Calculated properties

| crystal | system | method | remark | thermochemical threshold energy at 0 K [eV] |
|---|---|---|---|---|
| the gas-phase dissociative ionization e⁻ + Ni(OH)(iPr-amd) → Ni(OH) + iPr-amd⁺ (rearranged) + 2 e⁻ | iPr-amd: N,N'-diisopropylacetamidinato | ωB97M-V//ωB97X-D3(BJ) | not checked against measurements | 9.24 |
| gas-phase dissociative ionization e⁻ + Cu(nacnac)(OH2) → Cu(OH2)⁺ + nacnac + 2 e⁻ | nacnac: N,N'-dimethyl-2,4-pentanediiminato | B2GP-PLYP-D3(BJ)//ωB97X-D3(BJ) | not checked against measurements; spin-contaminated | 10.16 |
| the gas-phase dissociative electron attachment e⁻ + Hf(NMe2)3(OSiH3) → Hf(NMe2)2(OSiH3) + NMe2⁻ | - | PBE0-D3(BJ)//ωB97X-D3(BJ) | not checked against measurements | 3.54 |
| reaction NbF$_{4}$(NCO)(g) + e⁻ → NbF$_{4}$(g) + NCO⁺(g) + 2e⁻ | - | CCSD(T)//ωB97X-D3(BJ) | not checked against measurements | 15.55 |
| gas-phase ion-pair formation e⁻ + Cu(hfac)2 → Cu(hfac)⁺ + hfac⁻ + e⁻ | hfac: hexafluoroacetylacetonato | ωB97M-V//ωB97X-D3(BJ) | not checked against measurements | 8.06 |
| gas-phase ion-pair formation e⁻ + BH(NMe2) → BH⁻ + NMe2⁺ (rearranged) + e⁻ | - | B2GP-PLYP-D3(BJ)//ωB97X-D3(BJ) | not checked against measurements | 10.34 |
| electron-impact ion-pair formation from gas-phase LaCl$_{2}$(NiPr$_{2}$) yielding LaCl$_{2}$⁻ and rearranged NiPr$_{2}$⁺ | - | r2SCAN-D4//ωB97X-D3(BJ) | not checked against measurements | 7.07 |
| gas-phase dissociative ionization e⁻ + Y(NH2)(OEt)2 → Y(NH2)(OEt)⁺ + OEt + 2 e⁻ | - | r2SCAN-D4//ωB97X-D3(BJ) | not checked against measurements; a structure keeps a stray imaginary mode | 9.91 |
| gas-phase dissociative ionization e⁻ + VPhCl3 → VCl3 + Ph⁺ + 2 e⁻ | - | ωB97M-V//ωB97X-D3(BJ) | not checked against measurements | 10.14 |
| the gas-phase dissociative ionization e⁻ + PH(NEt2)2 → PH(NEt2) + NEt2⁺ (rearranged) + 2 e⁻ | - | B2GP-PLYP-D3(BJ)//ωB97X-D3(BJ) | not checked against measurements | 7.82 |
| the gas-phase dissociative electron attachment e⁻ + WCl5(py) → WCl4(py) + Cl⁻ | py: pyridine | r2SCAN-D4//ωB97X-D3(BJ) | not checked against measurements | -0.62 |
| gas-phase dissociative ionization e⁻ + CoCl2(NCMe) → CoCl(NCMe)⁺ + Cl + 2 e⁻ | NCMe: acetonitrile | CCSD(T)//ωB97X-D3(BJ) | not checked against measurements | 10.64 |
| the gas-phase ion-pair formation e⁻ + Hf(NMe2)(OH)2 → Hf(OH)2⁻ + NMe2⁺ (rearranged) + e⁻ | - | r2SCAN-D4//ωB97X-D3(BJ) | not checked against measurements | 9.63 |
| gas-phase ion-pair formation e⁻ + Zr(NHMe)(NMe2)3 → Zr(NMe2)3⁺ + NHMe⁻ + e⁻ | - | B2GP-PLYP-D3(BJ)//ωB97X-D3(BJ) | not checked against measurements | 8.74 |
| gas-phase dissociative electron attachment e⁻ + SbCl3(OMe2) → SbCl2(OMe2)⁻ (as loosely held pieces) + Cl | - | ωB97M-V//ωB97X-D3(BJ) | not checked against measurements; a ground state's spin is unsure | 1.56 |
| gas-phase DEA of InCl$_{2}$(hfac) releasing the hfac⁻ anion and neutral InCl$_{2}$ | hfac: hexafluoroacetylacetonato | ωB97M-V//ωB97X-D3(BJ) | not checked against measurements | -0.22 |
| gas-phase dissociative ionization e⁻ + SiMe3(hfac) → SiMe2(hfac)⁺ + CH3 + 2 e⁻ | hfac: hexafluoroacetylacetonato | r2SCAN-D4//ωB97X-D3(BJ) | not checked against measurements | 8.32 |
| the gas-phase dissociative ionization e⁻ + InF3(NHMe2) → InF2(NHMe2) + F⁺ + 2 e⁻ | - | CCSD(T)//ωB97X-D3(BJ) | not checked against measurements | 22.24 |
| gas-phase dissociative ionization e⁻ + BMe2(SMe) → BMe2 + SMe⁺ (rearranged) + 2 e⁻ | - | ωB97M-V//ωB97X-D3(BJ) | not checked against measurements | 12.45 |
| gas-phase ion-pair formation e⁻ + CoCp(OH2) → Co(OH2)⁺ + Cp⁻ + e⁻ | - | CCSD(T)//ωB97X-D3(BJ) | not checked against measurements; some of this molecule's thresholds have a large triples correction | 8.22 |
| gas-phase dissociative ionization e⁻ + LaCl2(OEt) → LaCl(OEt)⁺ + Cl + 2 e⁻ | - | CCSD(T)//ωB97X-D3(BJ) | not checked against measurements | 10.52 |
| gas-phase dissociative ionization e⁻ + TeCl(OSiMe3) → Te(OSiMe3)⁺ + Cl + 2 e⁻ | - | PBE0-D3(BJ)//ωB97X-D3(BJ) | not checked against measurements | 10.56 |
| the gas-phase dissociative ionization e⁻ + MoCl5(py) → MoCl4(py)⁺ + Cl + 2 e⁻ | py: pyridine | r2SCAN-D4//ωB97X-D3(BJ) | not checked against measurements | 9.88 |
| gas-phase DI channel e⁻ + GeCl$_{3}$(O$_{2}$CH) → 2e⁻ + GeCl$_{2}$(O$_{2}$CH)⁺ + Cl | - | CCSD(T)//ωB97X-D3(BJ) | not checked against measurements | 11.38 |